DFT results

DFT (r2SCAN) predicts that Au5Zr4Mg (P4/mmm) has a nearest neighbours (Mg–Au) of 2.84 Å and a nearest neighbours (Zr–Au) of 2.96 Å.
DFT (r2SCAN) gives CsZn3F9 (P6/mmm) a nearest neighbours (Zn–F) of 1.93 Å and a nearest neighbours (Cs–F) of 3.25 Å.
DFT (r2SCAN) gives Ir5MoMg2B2 (P4/mbm) a nearest neighbours (Ir–B) of 2.15 Å, a nearest neighbours (Mo–Ir) of 2.66 Å and a nearest neighbours (Mg–B) of 2.73 Å.
r²SCAN+U predicts that MoY3Na4O8 (R-3m) has a nearest neighbours (Mo–O) of 2.21 Å, a nearest neighbours (Y–O) of 2.26 Å and a nearest neighbours (Na–O) of 2.47 Å.
r²SCAN+rVV10 gives HfLa3Rb3Te8 (R-3m) a nearest neighbours (Hf–Te) of 2.94 Å, a nearest neighbours (La–Te) of 3.21 Å and a nearest neighbours (Rb–Te) of 3.62 Å.
r²SCAN+U gives NpCa2Rb2O6 (C2/m) a nearest neighbours (Np–O) of 2.07 Å, a nearest neighbours (Ca–O) of 2.35 Å and a nearest neighbours (Rb–O) of 2.89 Å.
r²SCAN+rVV10 predicts that Sb2S6O21 (P-1) has a nearest neighbours (S–O) of 1.41 Å and a nearest neighbours (Sb–O) of 2.05 Å.
DFT (r2SCAN) gives ordered Hf0.5Zr0.5Si (P2_1/m) a nearest neighbours (Si–Si) of 2.46 Å, a nearest neighbours (Hf–Si) of 2.72 Å and a nearest neighbours (Zr–Si) of 2.72 Å.
r²SCAN+rVV10 predicts that Sn4SbTe2Se (P2/m) has a nearest neighbours (Sn–Se) of 3.02 Å, a nearest neighbours (Sn–Sb) of 3.03 Å and a nearest neighbours (Sn–Te) of 3.13 Å.
DFT (r2SCAN) gives PdCs2PoO6 (P-3m1) a nearest neighbours (Pd–O) of 2.02 Å, a nearest neighbours (Po–O) of 2.08 Å and a nearest neighbours (Cs–O) of 3.20 Å.
DFT (r2SCAN) predicts that SrNb2Ir2 (I4/mmm) has a nearest neighbours (Nb–Ir) of 2.59 Å and a nearest neighbours (Sr–Ir) of 3.45 Å.
DFT (r2SCAN) predicts that Pt2Zr2Ge (P4/mbm) has a nearest neighbours (Zr–Pt) of 2.69 Å and a nearest neighbours (Pt–Ge) of 2.89 Å.
DFT (r2SCAN) gives Pt2Sr3Ge4 (C2/m) a nearest neighbours (Pt–Ge) of 2.46 Å and a nearest neighbours (Sr–Ge) of 3.22 Å.
DFT (r2SCAN) predicts that KAgH2 (I-42d) has a nearest neighbours (Ag–H) of 1.85 Å and a nearest neighbours (K–H) of 2.79 Å.
DFT (r2SCAN) predicts that Sn3Pd5Ba2 (Ibam) has a nearest neighbours (Pd–Sn) of 2.67 Å and a nearest neighbours (Ba–Pd) of 3.25 Å.
DFT (r2SCAN) predicts that AgPb2TeO6 (R3) has a nearest neighbours (Te–O) of 1.92 Å, a nearest neighbours (Ag–O) of 2.29 Å and a nearest neighbours (Pb–O) of 2.39 Å.
DFT (r2SCAN) predicts that KRaLaWO6 (F-43m) has a nearest neighbours (W–O) of 1.93 Å, a nearest neighbours (La–O) of 2.39 Å, a nearest neighbours (K–O) of 3.06 Å and a nearest neighbours (Ra–O) of 3.06 Å.
DFT (r2SCAN) gives full-Heusler VRu2Si a nearest neighbours (Ru–Si) of 2.55 Å and a nearest neighbours (Ru–V) of 2.55 Å.
DFT (r2SCAN) gives Zn2Ag4MgLa (R-3m) a nearest neighbours (Mg–Ag) of 2.66 Å, a nearest neighbours (Ag–Zn) of 2.69 Å and a nearest neighbours (La–Ag) of 3.19 Å.
r²SCAN+rVV10 gives AuLaSrTe2Se (Cmcm) a nearest neighbours (Au–Se) of 2.73 Å, a nearest neighbours (Au–Te) of 2.75 Å, a nearest neighbours (La–Se) of 3.03 Å and a nearest neighbours (Sr–Se) of 3.14 Å.
DFT (r2SCAN) gives Al3Pt2Y2 (C2/m) a nearest neighbours (Pt–Al) of 2.53 Å and a nearest neighbours (Y–Pt) of 2.98 Å.
r²SCAN+rVV10 gives RbAc5Se8 (I-4) a nearest neighbours (Ac–Se) of 3.11 Å and a nearest neighbours (Rb–Se) of 3.29 Å.
r²SCAN+rVV10 predicts that CrTeI (P3m1) has a nearest neighbours (Cr–Te) of 2.70 Å and a nearest neighbours (Cr–I) of 2.82 Å.
DFT (r2SCAN) gives AgSbS2 (Fdd2) a nearest neighbours (Sb–S) of 2.48 Å and a nearest neighbours (Ag–S) of 2.62 Å.
DFT (r2SCAN) gives Au2IrLa5 (Pbam) a nearest neighbours (La–Ir) of 2.85 Å and a nearest neighbours (La–Au) of 3.11 Å.
r²SCAN+rVV10 predicts that SnThLi2Cl8 (P-1) has a nearest neighbours (Li–Cl) of 2.32 Å, a nearest neighbours (Th–Cl) of 2.66 Å and a nearest neighbours (Sn–Cl) of 2.76 Å.
DFT (r2SCAN) gives CuSrF4 (Cmc2_1) a nearest neighbours (Cu–F) of 1.86 Å and a nearest neighbours (Sr–F) of 2.48 Å.
DFT (r2SCAN) predicts that Ga2Au (Fm-3m) has a nearest neighbours (Au–Ga) of 2.64 Å.
DFT (r2SCAN) gives Mn5GeSi2 (Amm2) a nearest neighbours (Mn–Mn) of 2.41 Å, a nearest neighbours (Mn–Si) of 2.42 Å and a nearest neighbours (Mn–Ge) of 2.45 Å.
DFT (r2SCAN) predicts that PdRhV2 (P4/mmm) has a nearest neighbours (V–Pd) of 2.68 Å and a nearest neighbours (V–Rh) of 2.68 Å.
DFT (r2SCAN) gives Ni17Th2 (P6_3/mmc) a nearest neighbours (Ni–Ni) of 2.34 Å and a nearest neighbours (Th–Ni) of 2.82 Å.
r²SCAN+rVV10 gives Rb2Ag3Cl5 (C2/m) a nearest neighbours (Ag–Cl) of 2.56 Å and a nearest neighbours (Rb–Cl) of 3.26 Å.